Cu in Fm-3m, Br diffusing interstitially, via kick-out of Cu by Br, at the highest saddle point of the 3D diffusion path, Br coordinated by 12 Cu, host Cu displaced from its lattice sites; r2SCAN; Br LVM energy (lowest of 3 modes, fixed host): 14 meV; ħω_2 of Br in the frozen host (ω_1 ≤ ω_2 ≤ ω_3): 14 meV; energy of the highest of the three local vibrational modes of Br in a frozen host lattice: 18 meV
TaC in Fm-3m, Br trapped at a vacancy of Ta, Br surrounded by 5 Ta and 9 C, with matrix C pushed off the regular sites; r2SCAN; Br LVM energy (lowest of 3 modes, fixed host): 20 meV; ħω_2 of Br in the frozen host (ω_1 ≤ ω_2 ≤ ω_3): 33 meV; energy of the highest of the three local vibrational modes of Br in a frozen host lattice: 33 meV
Ta2N in P-31m, Br trapped at a vacancy of N, most stable N vacancy site, Br with 6 Ta and 3 N neighbors; r2SCAN; Br LVM energy (lowest of 3 modes, fixed host): 33 meV; ħω_2 of Br in the frozen host (ω_1 ≤ ω_2 ≤ ω_3): 33 meV; energy of the highest of the three local vibrational modes of Br in a frozen host lattice: 33 meV
CoSi in P213, Br migration by the interstitial mechanism, on the way Br takes a site of Co and pushes that atom out, at the highest saddle for diffusion in three dimensions, Br next to 2 Co and 3 Si, host Co/Si displaced off the lattice sites; r2SCAN; Br LVM energy (lowest of 3 modes, fixed host): 29 meV; ħω_2 of Br in the frozen host (ω_1 ≤ ω_2 ≤ ω_3): 30 meV; energy of the highest of the three local vibrational modes of Br in a frozen host lattice: 45 meV